Simulation summary

Ta5W3 (space group P2/m), at the lattice parameters of W3Mo5 by r2SCAN => average nearest-neighbor distance ⟨dNN⟩ 2.690 Å, mean Ta-site bond distance (CN = 8) 2.750 Å
PbZrO3 (lead(II) zirconate) (space group P4mm), ε_biax = -2.25% in the (001) plane, all other strains zero by PBE => average nearest-neighbor distance ⟨dNN⟩ 2.129 Å, shortest O nearest-neighbour distance 1.974 Å, longest O–neighbour distance in the first coordination sphere 2.069 Å
CoTe2 (cobalt ditelluride), ultrathin sheet, isotropic in-plane strain of -1% by PBE => average nearest-neighbor distance ⟨dNN⟩ 2.543 Å, geometric thickness (center to center of the outermost atoms) 2.950 Å, shortest Te nearest-neighbour distance 2.543 Å, longest Te–neighbour distance in the first coordination sphere 2.543 Å
orthorhombic tridymite (SiO2) (space group C2221), +2.4% biaxial strain in the (001) plane, other dimensions held by PBE => average nearest-neighbor distance ⟨dNN⟩ 1.620 Å, shortest Si nearest-neighbour distance 1.615 Å, longest Si–neighbour distance in the first coordination sphere 1.626 Å
LaO6Pb2Ta (space group R-3), [11-20], [0001] shear strain component = +1.2% by PBE => average nearest-neighbor distance ⟨dNN⟩ 2.170 Å, shortest Ta nearest-neighbour distance 2.015 Å, longest Ta–neighbour distance in the first coordination sphere 2.023 Å
Mg2Sn (space group Fm-3m), on the lattice of Mg2Pb by PBE => average nearest-neighbor distance ⟨dNN⟩ 2.994 Å, mean Sn-site bond distance (CN = 8) 2.994 Å
ordered Hf0.75Ti0.25O2 (space group P-42m), at the lattice parameters of Hf3ZrO8 by PBEsol => average nearest-neighbor distance ⟨dNN⟩ 1.997 Å, mean Ti-site bond distance (CN = 4) 1.870 Å
Ru5Ni3 (space group Pmm2), -3.6% biaxial strain in the (001) plane, other dimensions held by PBEsol => average nearest-neighbor distance ⟨dNN⟩ 2.479 Å, shortest Ni nearest-neighbour distance 2.471 Å, longest Ni–neighbour distance in the first coordination sphere 2.636 Å
InNbO3 (space group R32), at the lattice parameters of InVO3 by PBE => average nearest-neighbor distance ⟨dNN⟩ 2.009 Å, mean Nb-site bond distance (CN = 6) 2.007 Å
alpha-germanium(II) telluride (space group R3m), ε_biax = +1.6% in the (0001) plane, all other strains zero by PBEsol => average nearest-neighbor distance ⟨dNN⟩ 2.851 Å, shortest Ge nearest-neighbour distance 2.851 Å, longest Ge–neighbour distance in the first coordination sphere 3.171 Å
GaGe2SbTe5 (space group P3m1), ε_biax = +1.6% in the (0001) plane, all other strains zero by rev-vdW-DF2 => average nearest-neighbor distance ⟨dNN⟩ 2.950 Å, shortest Ge nearest-neighbour distance 2.955 Å, longest Ge–neighbour distance in the first coordination sphere 3.034 Å
Ru (space group Fm-3m) by PBE => average nearest-neighbor distance ⟨dNN⟩ 2.692 Å, cell parameter a 3.808 Å, mean Ru-site bond distance (CN = 12) 2.692 Å
Co2MnPd (space group P4mm), +3% strain along [110], no Poisson relaxation by PBE => average nearest-neighbor distance ⟨dNN⟩ 2.507 Å, shortest Pd nearest-neighbour distance 2.684 Å, longest Pd–neighbour distance in the first coordination sphere 2.788 Å
C5Hf2Mo2Nb (space group I4/mmm), at the lattice parameters of Ta2NbMo2C5 by PBE => average nearest-neighbor distance ⟨dNN⟩ 2.194 Å, mean Hf-site bond distance (CN = 6) 2.236 Å
O6PbSrTi2 (space group P4/mmm), ε_biax = +2.4% in the (001) plane, all other strains zero by PBE => average nearest-neighbor distance ⟨dNN⟩ 2.163 Å, shortest Ti nearest-neighbour distance 1.965 Å, longest Ti–neighbour distance in the first coordination sphere 2.023 Å
AlB2N3 (space group Cm), +2% uniaxial strain along [001], other dimensions held by PBE => average nearest-neighbor distance ⟨dNN⟩ 1.557 Å, shortest B nearest-neighbour distance 1.490 Å, longest B–neighbour distance in the first coordination sphere 1.505 Å
shandite (Ni3Pb2S2), ε_biax = +2% in the (0001) plane, all other strains zero by r2SCAN => average nearest-neighbor distance ⟨dNN⟩ 2.361 Å, shortest S nearest-neighbour distance 2.169 Å, longest S–neighbour distance in the first coordination sphere 2.169 Å
AlNi2SbTi2 (space group R3m), ε_biax = +1.6% in the (0001) plane, all other strains zero by PBEsol => average nearest-neighbor distance ⟨dNN⟩ 2.453 Å, shortest Ti nearest-neighbour distance 2.362 Å, longest Ti–neighbour distance in the first coordination sphere 2.972 Å
AlC2Ta3 MAX phase, ε_biax = +2.4% in the (10-10) plane, all other strains zero by PBE => average nearest-neighbor distance ⟨dNN⟩ 2.331 Å, shortest Al nearest-neighbour distance 2.944 Å, longest Al–neighbour distance in the first coordination sphere 3.175 Å
Au2CuZr6 (space group C2/m), [010], [100] shear strain component = +1.2% by PBE => average nearest-neighbor distance ⟨dNN⟩ 2.939 Å, shortest Zr nearest-neighbour distance 2.936 Å, longest Zr–neighbour distance in the first coordination sphere 3.339 Å
H6LaLu (space group R-3m), at the lattice parameters of LaCeH6 by PBE => average nearest-neighbor distance ⟨dNN⟩ 2.269 Å, mean Lu-site bond distance (CN = 8) 2.291 Å
ScBO3 (scandium orthoborate) (space group R-3c), at the lattice parameters of AlBO3 by PBE => average nearest-neighbor distance ⟨dNN⟩ 1.463 Å, mean Sc-site bond distance (CN = 6) 1.970 Å
FH2In (space group P4/mmm), ε_biax = -1.5% in the (001) plane, all other strains zero by PBEsol => average nearest-neighbor distance ⟨dNN⟩ 1.929 Å, shortest In nearest-neighbour distance 1.855 Å, longest In–neighbour distance in the first coordination sphere 1.855 Å
PdRuSi (space group P-62m), ε_biax = +2% in the (0001) plane, all other strains zero by PBEsol => average nearest-neighbor distance ⟨dNN⟩ 2.442 Å, shortest Ru nearest-neighbour distance 2.390 Å, longest Ru–neighbour distance in the first coordination sphere 2.465 Å